Calculations on the gas-phase DEA channel TiCl3(NH3) + e⁻ → TiCl3⁻ + NH3 with r2SCAN-D4//ωB97X-D3(BJ) (remark: not checked against measurements) yield a thermochemical threshold energy at 0 K of -0.67 eV.
Calculations on the gas-phase ion-pair formation e⁻ + Y(OMe) → Y⁺ + OCH3⁻ + e⁻ with r2SCAN-D4//ωB97X-D3(BJ) (remark: not checked against measurements; a ground state's spin is unsure) yield a thermochemical threshold energy at 0 K of 9.53 eV.
With PBE0-D3(BJ)//ωB97X-D3(BJ), we obtain for the gas-phase dissociative electron attachment e⁻ + n-C3F7OCH3 → CH3OCFCF2CF3 + F⁻ (parent molecule: heptafluoropropyl methyl ether) (remark: not checked against measurements) a thermochemical threshold energy at 0 K of 1.75 eV.
Calculations on the gas-phase dissociative ionization e⁻ + Al(allyl)2 → Al(allyl)⁺ (rearranged) + allyl + 2 e⁻ with r2SCAN-D4//ωB97X-D3(BJ) (remark: not checked against measurements) yield a thermochemical threshold energy at 0 K of 8.82 eV.
Calculations on the gas-phase dissociative electron attachment e⁻ + Pd(allyl)(NH2) → Pd(allyl) + NH2⁻ with PBE0-D3(BJ)//ωB97X-D3(BJ) (remark: not checked against measurements) yield a thermochemical threshold energy at 0 K of 2.30 eV.
With B2GP-PLYP-D3(BJ)//ωB97X-D3(BJ), we obtain for the gas-phase electron–WOCl2 collision process yielding the WCl2⁺ fragment ion, a neutral O atom and 2 free electrons (remark: not checked against measurements; a ground state's spin is unsure) a thermochemical threshold energy at 0 K of 15.81 eV.
Calculations on the dipolar dissociation (DD) channel e⁻ + TaHF → F⁻ + [TaH]⁺ + e⁻ (gas phase) with ωB97M-V//ωB97X-D3(BJ) (remark: not checked against measurements; a ground state's spin is unsure) yield a thermochemical threshold energy at 0 K of 10.26 eV.
Calculations on the dissociative attachment process e + MoOCl3 → Cl + MoOCl2⁻ in the gas phase with CCSD(T)//ωB97X-D3(BJ) (remark: not checked against measurements; some of this molecule's thresholds have a large triples correction) yield a thermochemical threshold energy at 0 K of 1.13 eV.
With B2GP-PLYP-D3(BJ)//ωB97X-D3(BJ), we obtain for the gas-phase dissociative electron attachment e⁻ + Mo(EtCp)(CO)2 → Mo(EtCp)(CO)⁻ + CO (remark: not checked against measurements; a ground state's spin is unsure; spin-contaminated; an electronic state is unsure) a thermochemical threshold energy at 0 K of 1.55 eV.
Calculations on dissociative electron attachment to gas-phase IrFCl3 yielding Cl⁻ and IrFCl2 with B2GP-PLYP-D3(BJ)//ωB97X-D3(BJ) (remark: not checked against measurements) yield a thermochemical threshold energy at 0 K of -1.08 eV.
Calculations on dissociative electron attachment to gas-phase GeH(NH2) yielding H⁻ and Ge(NH2) with CCSD(T)//ωB97X-D3(BJ) (remark: not checked against measurements) yield a thermochemical threshold energy at 0 K of 2.23 eV.
With PBE0-D3(BJ)//ωB97X-D3(BJ), we obtain for the gas-phase dissociative electron attachment e⁻ + HfCp2Cl → HfCpCl⁻ + Cp (remark: not checked against measurements) a thermochemical threshold energy at 0 K of 3.92 eV.
With r2SCAN-D4//ωB97X-D3(BJ), we obtain for dissociative electron attachment to gas-phase SiH2(SH) yielding H⁻ and SiH(SH) (remark: not checked against measurements) a thermochemical threshold energy at 0 K of 1.80 eV.
Calculations on the dissociative attachment process e + IF4 → F + IF3⁻ in the gas phase with r2SCAN-D4//ωB97X-D3(BJ) (remark: not checked against measurements) yield a thermochemical threshold energy at 0 K of -0.52 eV.
Calculations on the reaction GeF(OH)2(g) + e⁻ → GeF(OH)⁺(g) + OH⁻(g) + e⁻ with CCSD(T)//ωB97X-D3(BJ) (remark: not checked against measurements) yield a thermochemical threshold energy at 0 K of 10.85 eV.
With r2SCAN-D4//ωB97X-D3(BJ), we obtain for the gas-phase dissociative electron attachment e⁻ + AsMe2(SMe) → AsMe2⁻ + SMe (remark: not checked against measurements) a thermochemical threshold energy at 0 K of 1.95 eV.
With PBE0-D3(BJ)//ωB97X-D3(BJ), we obtain for the gas-phase dissociative ionization e⁻ + AlCpCl2 → AlCpCl⁺ + Cl + 2 e⁻ (remark: not checked against measurements) a thermochemical threshold energy at 0 K of 10.66 eV.
With ωB97M-V//ωB97X-D3(BJ), we obtain for F⁺ fragment ion production via e⁻ + CHFClI → CHClI + F⁺ + 2e⁻ in the gas phase a thermochemical threshold energy at 0 K of 22.00 eV.
Calculations on the gas-phase dissociative electron attachment e⁻ + ZnCp2 → ZnCp + Cp⁻ with ωB97M-V//ωB97X-D3(BJ) (remark: not checked against measurements) yield a thermochemical threshold energy at 0 K of 0.72 eV.
With ωB97M-V//ωB97X-D3(BJ), we obtain for the gas-phase dissociative electron attachment e⁻ + MoCl4(NH2) → MoCl3(NH2)⁻ + Cl (remark: not checked against measurements) a thermochemical threshold energy at 0 K of -0.18 eV.
With ωB97M-V//ωB97X-D3(BJ), we obtain for the gas-phase dissociative electron attachment e⁻ + Te(NMe2) → Te + NMe2⁻ (remark: not checked against measurements) a thermochemical threshold energy at 0 K of 1.37 eV.
Calculations on the gas-phase ion-pair formation e⁻ + B(tBu)Cl2 → B(tBu)Cl⁺ + Cl⁻ + e⁻ with r2SCAN-D4//ωB97X-D3(BJ) (remark: not checked against measurements) yield a thermochemical threshold energy at 0 K of 8.00 eV.
Calculations on the gas-phase dissociative electron attachment e⁻ + InMe2(OH2) → InMe(OH2)⁻ (as loosely held pieces) + CH3 with PBE0-D3(BJ)//ωB97X-D3(BJ) (remark: not checked against measurements) yield a thermochemical threshold energy at 0 K of 0.82 eV.
With ωB97M-V//ωB97X-D3(BJ), we obtain for the gas-phase dissociative electron attachment e⁻ + HfCl(OMe)2 → Hf(OMe)2 + Cl⁻ (remark: not checked against measurements) a thermochemical threshold energy at 0 K of 1.43 eV.
Calculations on dissociative electron attachment to gas-phase TiHCl3 yielding H⁻ and TiCl3 with r2SCAN-D4//ωB97X-D3(BJ) (remark: not checked against measurements) yield a thermochemical threshold energy at 0 K of 1.59 eV.
With ωB97M-V//ωB97X-D3(BJ), we obtain for the gas-phase dissociative ionization e⁻ + SiBr(OMe)2 → SiBr(OMe)⁺ + OCH3 + 2 e⁻ (remark: not checked against measurements) a thermochemical threshold energy at 0 K of 11.69 eV.
With r2SCAN-D4//ωB97X-D3(BJ), we obtain for the gas-phase dissociative ionization e⁻ + Pt(MeCp) → Pt + MeCp⁺ + 2 e⁻ (remark: not checked against measurements; a ground state's spin is unsure) a thermochemical threshold energy at 0 K of 10.75 eV.
Calculations on F⁺ fragment ion production via e⁻ + AsF5 → AsF4 + F⁺ + 2e⁻ in the gas phase with PBE0-D3(BJ)//ωB97X-D3(BJ) (remark: not checked against measurements) yield a thermochemical threshold energy at 0 K of 21.51 eV.
With CCSD(T)//ωB97X-D3(BJ), we obtain for I⁺ fragment ion production via e⁻ + ZrClI → ZrCl + I⁺ + 2e⁻ in the gas phase (remark: not checked against measurements; includes a large, rough spin-orbit shift; a ground state's spin is unsure) a thermochemical threshold energy at 0 K of 14.22 eV.
With ωB97M-V//ωB97X-D3(BJ), we obtain for the gas-phase ion-pair formation e⁻ + Y(vinyl)Cl2 → Y(vinyl)Cl⁺ + Cl⁻ + e⁻ (remark: not checked against measurements) a thermochemical threshold energy at 0 K of 7.74 eV.
With CCSD(T)//ωB97X-D3(BJ), we obtain for the gas-phase dissociative ionization e⁻ + RuH3 → RuH2⁺ (rearranged) + H + 2 e⁻ (remark: not checked against measurements) a thermochemical threshold energy at 0 K of 9.99 eV.
Calculations on the gas-phase dissociative ionization e⁻ + Zr(NMe2)3 → Zr(NMe2)2 + NMe2⁺ + 2 e⁻ with PBE0-D3(BJ)//ωB97X-D3(BJ) (remark: not checked against measurements; a ground state's spin is unsure; the ion is taken intact, though it has a lower isomer) yield a thermochemical threshold energy at 0 K of 12.48 eV.